According to BEEF-vdW, LuI2 (P-3m1) (compare: mixture) has an E_f (BEEF-vdW) of -1.015 eV per atom, a BEEF-vdW ensemble standard deviation of the formation energy of 0.080 eV per atom, a spread in the energy relative to the mixture of competing phases of 54 meV/atom and a proportion of ensemble members predicting it to be more stable than the competing-phase mixture of 0.0 %.